First-principles data

crystal; system; functional; remark; result
O diffusion along the coincidence interface of Cu(111) with Al-terminated α-Al2O3(0001); 13:4 surface unit cells, twist angle 13.9°, in-plane strain in Al2O3 of -4.2% and -4.2%; r²SCAN; "this method missed its lab check; an idealized interface; the cell's two interfaces act on each other across the thin layer"; "O interstitial migration barrier along [-101] 2.02 eV; O interstitial migration barrier along [1-21] 2.02 eV"
O diffusion along the Σ17 (410)[001] symmetric tilt grain boundary in fcc Cu; -; RPBE; the same calculation in r2SCAN missed its lab check; "O interstitial migration barrier along [001] 0.33 eV; O interstitial migration barrier along [1-40] 1.06 eV"